First-principles data

Q: What does r2SCAN meta-GGA give for a (011)-oriented surface of Al1 Nb1 O3 in Pmn2₁, orthorhombic (remark: may be polar)?
A: The surface energy γ is 1.82 J m⁻².

Q: What does r2SCAN meta-GGA give for O4 P1 Tl3 in P6₃, hexagonal?
A: The bulk modulus K is 14 GPa.

Q: What does r2SCAN+rVV10 give for Cs3 In1 Sb2 in C2/m, monoclinic?
A: The volume is 43.9 Å3/atom.

Task: estimate the r2SCAN meta-GGA result for a (110)-oriented surface of wolframite-type MgMoO₄.
Answer: surface energy γ 0.71 J m⁻²

Q: What does r2SCAN meta-GGA give for AgAuInGaTe3Se in P1?
A: The volume is 30.8 Å3/atom.

Task: estimate the r2SCAN+U result for Mo1 O3 in Ima2, orthorhombic.
Answer: total magnetic moment per atom 0.00 μB/atom

Task: estimate the r2SCAN meta-GGA result for ordered Ga₀.₅Al₁.₅O₃ in R3, rhombohedral.
Answer: shear elastic modulus 146 GPa and tensile modulus 367 GPa

Task: estimate the r2SCAN meta-GGA result for SiTe2 in Ibam.
Answer: calculated density 4.17 g/cm3, signed distance to the hull of all other phases (positive above) 24 meV/atom and atomisation energy per atom 3.15 eV/atom
In experiments on SiTe2 (phase not stated), the density is 4.39 g/cm³.

Task: estimate the r2SCAN meta-GGA result for the (10-17) surface of Ni10Ge2SbO16 in R-3m.
Answer: surface energy γ 0.98 J m⁻²

Task: estimate the Boltzmann equation in PET-MAD, on a structure that the potential relaxed and DFT didn't result for BeGeN2 in P-42c (temperature: 300).
Answer: Γ_4ph/Γ_total of heat-carrying modes (300 K, BTE, ML potential) 1.2 %, Λ50 at room temperature (phonon BTE, MLIP) 203.9 nm, a-axis lattice thermal conductivity at room temperature (BTE, machine-learned potential) 68.00 W m-1 K-1, κL along b at room temperature (BTE, MLIP) 68.00 W m-1 K-1 and lattice thermal conductivity along [001] at room temperature obtained by solving the BTE with MLIP force constants 82.13 W m-1 K-1

Q: What does r2SCAN meta-GGA give for Ag2 Al1 Be6 Ga1 O10 in P3̄m1, trigonal?
A: The calculated density is 5.07 g/cm3, the signed distance to the hull of all other phases (positive above) is 38 meV/atom and the atomisation energy per atom is 5.64 eV/atom.

Task: estimate the r2SCAN with independent particles and HSE06's gap result for GaPHI in P3m1.
Answer: electronic contribution to the relative permittivity at the independent-particle level 5.83, theoretical maximum solar cell efficiency for a film 500 nm thick 16.4 % and abs. coeff. (589 nm) 0.66 per μm